Computed values

* Zn3MgO4 (space group R3m, rhombohedral), +3% [1-100] uniaxial strain: PET-OMat-S (machine-learned potential) energy relative to the unstrained structure 4.366 meV atom⁻¹, σ_uniaxial (tensile > 0) 3.948 GPa
* VS2, atomically thin sheet, uniaxial strain εxx = -0.75%, x ∥ shortest lattice vector: PET-OMat-S (machine-learned potential) energy relative to the unstrained structure 0.464 meV atom⁻¹, uniaxial stress (tension positive) -0.699 N/m
* rutile MgF2 (space group P42/mnm, tetragonal), (001)-plane biaxial strain: -1.5%: DFT-LDA energy relative to the unstrained structure 3.586 meV atom⁻¹, average in-plane stress (tensile positive) -3.181 GPa
* Hf2GeSiO8 (space group Pm, monoclinic), strained +1.5% in shear between [001] and [010]: GGA-PBEsol energy relative to the unstrained structure 0.930 meV atom⁻¹, shear stress 1.894 GPa
* willemite-II Si3N4 (space group I-43d), +1.12% shear strain between [001] and [110]: PET-MAD-S 1.6 (machine-learned potential) energy relative to the unstrained structure 0.797 meV atom⁻¹, shear stress 2.426 GPa
* AlGa5As6 (space group Cm, monoclinic), +1% equibiaxial strain in (001), other strain components zero: GFN1-xTB (tight binding) energy relative to the unstrained structure 1.824 meV atom⁻¹, average in-plane stress (tensile positive) 1.220 GPa
* Nb2TaHf3C6 (space group P-3m1, trigonal), +2.4% equibiaxial strain in (11-20), other strain components zero: PET-MAD-S 1.6 (machine-learned potential) energy relative to the unstrained structure 24.24 meV atom⁻¹, average in-plane stress (tensile positive) 13.02 GPa
* wurtzite InN (space group P63mc), -0.75% uniaxial strain along [1-100]: r2SCAN meta-GGA energy relative to the unstrained structure 0.491 meV atom⁻¹, σ_uniaxial (tensile > 0) -1.185 GPa
* Al3Ag2Co2 (space group Cm, monoclinic), -1% [001] uniaxial strain: PET-OMat-S (machine-learned potential) energy relative to the unstrained structure 0.409 meV atom⁻¹, σ_uniaxial (tensile > 0) -0.854 GPa
* CuCoTi2 (space group P4/mmm, tetragonal), strained +4.5% in shear between [100] and [001]: EAM (force field) energy relative to the unstrained structure 8.041 meV atom⁻¹, shear stress 3.953 GPa
* γ-In2S3 (space group P-3m1), -1% biaxial strain in the (0001) plane: PBE+D3(BJ) energy relative to the unstrained structure 2.053 meV atom⁻¹, average in-plane stress (tensile positive) -1.428 GPa
* Na6PBi (space group R-3m, rhombohedral), (0001)-plane biaxial strain: +1.2%: GGA-PBEsol energy relative to the unstrained structure 0.852 meV atom⁻¹, average in-plane stress (tensile positive) 0.704 GPa
* PbSi5N8 (space group R-3m), +1.5% biaxial strain in the (0001) plane: GFN1-xTB (tight binding) energy relative to the unstrained structure 6.195 meV atom⁻¹, average in-plane stress (tensile positive) 6.610 GPa
* Ti3ZrSi3Ge (space group Pm, monoclinic), (001)-plane biaxial strain: -1.5%: PET-OMat-S (machine-learned potential) energy relative to the unstrained structure 5.670 meV atom⁻¹, average in-plane stress (tensile positive) -3.799 GPa
* HfSi2N4 (space group Pm, monoclinic), -2% [010] uniaxial strain: DFT-LDA energy relative to the unstrained structure 5.379 meV atom⁻¹, σ_uniaxial (tensile > 0) -7.237 GPa
* Al2AgNi (space group R3m, rhombohedral), (0001)-plane biaxial strain: -1.5%: EAM (force field) (remark: doubtful: it relaxed to a cell whose proportions differ from the given one's by over 8%) energy relative to the unstrained structure 4.237 meV atom⁻¹, average in-plane stress (tensile positive) -2.985 GPa
* SnSiGe2 (space group P3m1, trigonal), +2.4% [11-20] uniaxial strain: PET-MAD-S 1.6+D3(BJ) (machine-learned potential) energy relative to the unstrained structure 3.710 meV atom⁻¹, σ_uniaxial (tensile > 0) 2.012 GPa
* AlInN2 (space group P3m1, trigonal), (0001)-plane biaxial strain: -0.5%: PET-OMAD-S (machine-learned potential) energy relative to the unstrained structure 0.593 meV atom⁻¹, average in-plane stress (tensile positive) -1.523 GPa
* Al4Te2SeS (space group P3m1, trigonal), (0001)-plane biaxial strain: +3%: r2SCAN+D4 energy relative to the unstrained structure 15.41 meV atom⁻¹, average in-plane stress (tensile positive) 2.886 GPa
* Sn3Ag12Sb (space group Pmm2, orthorhombic), -3% [100] uniaxial strain: MACE-MPA-0 (machine-learned potential) energy relative to the unstrained structure 2.898 meV atom⁻¹, σ_uniaxial (tensile > 0) -1.603 GPa
* In2KCP (space group P4mm, tetragonal), (110)-plane biaxial strain: -2.25%: GGA-PBE energy relative to the unstrained structure 6.820 meV atom⁻¹, average in-plane stress (tensile positive) -1.869 GPa
* SnPb4Se5 (space group I4/mmm, tetragonal), (001)-plane biaxial strain: +1.2%: GGA-PBE energy relative to the unstrained structure 3.249 meV atom⁻¹, average in-plane stress (tensile positive) 1.401 GPa
* rhombohedral perovskite NbKO3, +2% equibiaxial strain in (0001), other strain components zero: SCAN energy relative to the unstrained structure 9.047 meV atom⁻¹, average in-plane stress (tensile positive) 5.635 GPa
* ZrGeSi2O8 (space group C2, monoclinic), (100)-plane biaxial strain: -3%: GGA-PBEsol energy relative to the unstrained structure 3.074 meV atom⁻¹, average in-plane stress (tensile positive) -0.726 GPa
* GeSi2N4 (space group Cc, monoclinic), +0.5% [010] uniaxial strain: GGA-PBE energy relative to the unstrained structure 0.255 meV atom⁻¹, σ_uniaxial (tensile > 0) 1.718 GPa
* NiPd2CoGe4 (space group Pm, monoclinic), (001)-plane biaxial strain: -1%: MACE-MPA-0 (machine-learned potential) energy relative to the unstrained structure 1.628 meV atom⁻¹, average in-plane stress (tensile positive) -1.753 GPa
* Ni2Pt2GeSi3 (space group Pm, monoclinic), +0.5% [010] uniaxial strain: PET-OMat-S (machine-learned potential) energy relative to the unstrained structure 0.040 meV atom⁻¹, σ_uniaxial (tensile > 0) 0.273 GPa
* zinc-blende ZnS (space group F-43m, cubic), -2.4% [110] uniaxial strain: GGA-PBE energy relative to the unstrained structure 3.359 meV atom⁻¹, σ_uniaxial (tensile > 0) -2.220 GPa
* InGa3N4 (space group Pm), +2% uniaxial strain along [010]: PET-OMAD-S (machine-learned potential) energy relative to the unstrained structure 3.407 meV atom⁻¹, σ_uniaxial (tensile > 0) 4.348 GPa
* Ga2InScO6 (space group R3, rhombohedral), +2.4% equibiaxial strain in (0001), other strain components zero: SevenNet-l3i5 (machine-learned potential) energy relative to the unstrained structure 17.42 meV atom⁻¹, average in-plane stress (tensile positive) 9.749 GPa
* ZrTiO4 (space group Cmmm), -2.4% biaxial strain in the (100) plane, other dimensions held: SevenNet-0+D3(BJ) (machine-learned potential) energy relative to the unstrained structure 23.79 meV atom⁻¹, average in-plane stress (tensile positive) -14.27 GPa
* N-phase NbNaO3, (0001)-plane biaxial strain: +1.6%: WC energy relative to the unstrained structure 4.468 meV atom⁻¹, average in-plane stress (tensile positive) 3.636 GPa